* amorphous In-Ga-Zn oxide (In:Ga:Zn = 1:3:6), O atom (bonded to 4 Zn; 3.85 Å from the defect) at interstitial H (charge +1; as a hydroxyl; nearest metals Ga at 2.3 Å, Zn at 2.5 Å, In at 2.6 Å, In at 2.9 Å and Ga at 2.9 Å): LAK on r2SCAN geometries (remark: such values missed their lab check; a learned potential made the glass) C_Q (e²qQ/h) of ¹⁷O -1.39 MHz
* amorphous In-Ga-Zn oxide (In:Ga:Zn = 3:2:1), O atom (bonded to 1 In and 2 Ga at 1.88 to 2.11 Å), defect-free, quenched sample 2: DFT-r2SCAN (remark: such values missed their lab check; a learned potential made the glass) C_Q (e²qQ/h) of ¹⁷O 4.41 MHz, quadrupolar asymmetry 0.20
* amorphous InGaZnO4 generated with a cooling rate of 3 K/ps, O atom (bonded to 2 In, 1 Ga and 1 Zn; 2.72 Å from the defect) at an O vacancy (charge +2; the missing O was bonded to 1 In, 2 Ga and 1 Zn; nearest metals In at 2.2 Å, Zn at 2.4 Å, Ga at 2.5 Å, Ga at 2.8 Å and In at 3.1 Å): HSE06 on r2SCAN geometries (remark: such values missed their lab check; a learned potential made the glass) C_Q (e²qQ/h) of ¹⁷O -4.03 MHz
* amorphous indium-zinc oxide (1:3 In:Zn), O atom (bonded to 1 In and 3 Zn at 1.88 to 2.22 Å), defect-free, quenched sample 1: LAK on r2SCAN geometries (remark: such values missed their lab check; a learned potential made the glass) C_Q (e²qQ/h) of ¹⁷O 2.71 MHz
* amorphous indium gallium zinc oxide with an atomic ratio of In:Ga:Zn = 1:1:2, O atom (bonded to 2 Ga and 2 Zn; 3.61 Å from the defect) at an O vacancy holding two H (charge +2; as one H on metal and a hydroxyl; the missing O was bonded to 1 In and 3 Zn; nearest metals Zn at 2.0 Å, Zn at 2.0 Å, In at 2.1 Å, Zn at 2.4 Å and Zn at 3.6 Å): HSE06 on r2SCAN geometries (remark: such values missed their lab check; a learned potential made the glass) C_Q (e²qQ/h) of ¹⁷O 2.13 MHz
* amorphous indium gallium zinc oxide with an atomic ratio of In:Ga:Zn = 1:4:1, O atom (bonded to 2 In and 1 Ga; 2.71 Å from the defect) at an O vacancy (charge +2; the missing O was bonded to 2 In and 1 Ga; nearest metals Ga at 2.2 Å, In at 2.5 Å, In at 2.6 Å, Ga at 3.1 Å and In at 3.4 Å): DFT-r2SCAN (remark: such values missed their lab check; a learned potential made the glass) C_Q (e²qQ/h) of ¹⁷O 5.14 MHz, quadrupolar asymmetry 0.54
* amorphous indium gallium zinc oxide with an atomic ratio of In:Ga:Zn = 2:1:2, O atom (bonded to 2 In and 1 Zn; 3.57 Å from the defect) at interstitial H (charge +1; as a hydroxyl; nearest metals Zn at 2.4 Å, Zn at 2.5 Å, In at 2.8 Å, Ga at 3.0 Å and In at 3.1 Å): DFT-r2SCAN (remark: such values missed their lab check; a learned potential made the glass) C_Q (e²qQ/h) of ¹⁷O -5.85 MHz, quadrupolar asymmetry 0.81
* amorphous indium gallium zinc oxide with an atomic ratio of In:Ga:Zn = 10:1:1, O atom (bonded to 4 In; 3.38 Å from the defect) at an O vacancy holding one H (charge +1; as H on metal; the missing O was bonded to 4 In; nearest metals In at 2.0 Å, In at 2.3 Å, In at 2.6 Å, In at 2.7 Å and Ga at 3.4 Å): HSE06 on r2SCAN geometries (remark: such values missed their lab check; a learned potential made the glass) C_Q (e²qQ/h) of ¹⁷O 3.38 MHz
* amorphous indium gallium zinc oxide with an atomic ratio of In:Ga:Zn = 2:1:1, O atom (bonded to 1 In, 1 Ga and 2 Zn; 2.67 Å from the defect) at an O vacancy holding one H (charge +1; as H on metal; the missing O was bonded to 2 In and 1 Ga; nearest metals In at 2.1 Å, In at 2.4 Å, Zn at 2.6 Å, Ga at 2.7 Å and Zn at 3.1 Å): LAK on r2SCAN geometries (remark: such values missed their lab check; a learned potential made the glass; the sign means little, as η is near 1) C_Q (e²qQ/h) of ¹⁷O -0.68 MHz
* amorphous indium-zinc oxide (2:1 In:Zn), O atom (bonded to 4 In at 2.14 to 2.33 Å), defect-free, quenched sample 2: DFT-r2SCAN (remark: such values missed their lab check; a learned potential made the glass) C_Q (e²qQ/h) of ¹⁷O 1.29 MHz, quadrupolar asymmetry 0.86
* amorphous indium-gallium oxide (1:1 In:Ga), O atom (bonded to 1 In and 2 Ga; 2.60 Å from the defect) at interstitial H (charge -1; as a hydroxyl; nearest metals Ga at 2.4 Å, In at 2.6 Å, In at 2.7 Å, Ga at 2.8 Å and Ga at 2.9 Å): HSE06 on r2SCAN geometries (remark: such values missed their lab check; a learned potential made the glass; the structure isn't a minimum in HSE06; metals trap two of the electrons, and in HSE06 such forms are almost never as stable as charge +1; includes a lasting rearrangement of the glass) C_Q (e²qQ/h) of ¹⁷O 6.39 MHz
* amorphous In-Ga-Zn oxide (In:Ga:Zn = 1:1:4), O atom (bonded to 1 In and 2 Zn; to 1 In and 3 Zn without the defect; 2.40 Å from the defect) at an O vacancy (charge 0; the missing O was bonded to 1 In, 1 Ga and 1 Zn; nearest metals Ga at 1.4 Å, Zn at 1.5 Å, In at 2.8 Å, Ga at 3.3 Å and Zn at 3.5 Å): DFT-r2SCAN (remark: such values missed their lab check; a learned potential made the glass) C_Q (e²qQ/h) of ¹⁷O 4.72 MHz, quadrupolar asymmetry 0.39
* amorphous indium gallium zinc oxide with an atomic ratio of In:Ga:Zn = 4:1:1, O atom (bonded to 2 In and 2 Zn; 3.06 Å from the defect) at an O vacancy holding one H (charge +1; as H on metal; the missing O was bonded to 2 In, 1 Ga and 1 Zn; nearest metals In at 2.1 Å, Ga at 2.1 Å, In at 2.2 Å, Zn at 2.4 Å and Zn at 3.4 Å): LAK on r2SCAN geometries (remark: such values missed their lab check; a learned potential made the glass) C_Q (e²qQ/h) of ¹⁷O -1.19 MHz
* In2O3 (amorphous), O atom (bonded to 3 In; 3.85 Å from the defect) at an O vacancy (charge 0; the missing O was bonded to 4 In; nearest metals In at 1.8 Å, In at 2.0 Å, In at 2.6 Å, In at 3.0 Å and In at 3.7 Å): HSE06 on r2SCAN geometries (remark: such values missed their lab check; a learned potential made the glass; it may ionize in a larger cell) C_Q (e²qQ/h) of ¹⁷O 5.24 MHz
* amorphous indium gallium zinc oxide with an atomic ratio of In:Ga:Zn = 3:1:2, O atom (bonded to 2 In and 1 Ga; 3.20 Å from the defect) at an O vacancy (charge +2; the missing O was bonded to 3 In and 1 Zn; nearest metals In at 2.4 Å, In at 2.5 Å, In at 2.6 Å, Zn at 2.8 Å and In at 3.5 Å): HSE06 on r2SCAN geometries (remark: such values missed their lab check; a learned potential made the glass) C_Q (e²qQ/h) of ¹⁷O 5.50 MHz
* amorphous indium gallium zinc oxide with an atomic ratio of In:Ga:Zn = 2:1:3, O atom (bonded to 2 In, 1 Ga and 1 Zn; 3.52 Å from the defect) at interstitial H (charge +1; as a hydroxyl; nearest metals Zn at 2.5 Å, Zn at 2.5 Å, In at 2.7 Å, Zn at 2.7 Å and In at 3.0 Å): DFT-r2SCAN (remark: such values missed their lab check; a learned potential made the glass) C_Q (e²qQ/h) of ¹⁷O 2.69 MHz, quadrupolar asymmetry 0.16
* amorphous In-Ga-Zn oxide (In:Ga:Zn = 4:2:3), O atom (bonded to 3 In; 2.88 Å from the defect) at an O vacancy holding one H (charge +1; as H on metal; the missing O was bonded to 3 In; nearest metals In at 2.0 Å, In at 2.2 Å, In at 2.2 Å, Ga at 3.0 Å and Zn at 3.1 Å): DFT-r2SCAN (remark: such values missed their lab check; a learned potential made the glass) C_Q (e²qQ/h) of ¹⁷O 5.49 MHz, quadrupolar asymmetry 0.29
* amorphous indium-gallium oxide (1:5 In:Ga), O atom (bonded to 3 Ga at 1.83 to 2.05 Å), defect-free, quenched sample 2: HSE06 on r2SCAN geometries (remark: such values missed their lab check; a learned potential made the glass) C_Q (e²qQ/h) of ¹⁷O 5.82 MHz
* amorphous Ga2O3, O atom (bonded to 3 Ga at 1.83 to 1.91 Å), defect-free, quenched sample 4: LAK on r2SCAN geometries (remark: such values missed their lab check; a learned potential made the glass) C_Q (e²qQ/h) of ¹⁷O 4.93 MHz
* amorphous indium gallium zinc oxide with an atomic ratio of In:Ga:Zn = 3:1:1, O atom (bonded to 2 In and 1 Ga at 1.85 to 2.10 Å), defect-free, quenched sample 1: LAK on r2SCAN geometries (remark: such values missed their lab check; a learned potential made the glass) C_Q (e²qQ/h) of ¹⁷O 4.19 MHz
* amorphous gallium-zinc oxide (1:1 Ga:Zn), O atom (bonded to 2 Ga and 1 Zn; 3.05 Å from the defect) at an O vacancy (charge 0; the missing O was bonded to 1 Ga and 3 Zn; nearest metals Zn at 1.5 Å, Ga at 1.7 Å, Zn at 1.8 Å, Zn at 2.5 Å and Ga at 3.3 Å): HSE06 on r2SCAN geometries (remark: such values missed their lab check; a learned potential made the glass) C_Q (e²qQ/h) of ¹⁷O 5.79 MHz